Simulation summary

## m-hafnium oxide, tantalum–indium complex (Ta_Hf–In_Hf), in its lowest form at each charge
r2SCAN meta-GGA results
remark: not checked against measurements
lowest principal value of the elastic dipole (positive if it expands the crystal) (charge 0): -1.8 eV
middle principal value of the elastic dipole (positive if it expands the crystal) (charge 0): -1.5 eV
highest principal value of the elastic dipole (positive if it expands the crystal) (charge 0): 1.0 eV